Simulation summary

Calculations on hexagonal InPt$_{2}$ (space group P6$_{3}$/mmc, No. 194) (+2% biaxial strain in the (0001) plane) with DFT-HSE06 yield a calculated bandgap of 0.00 eV.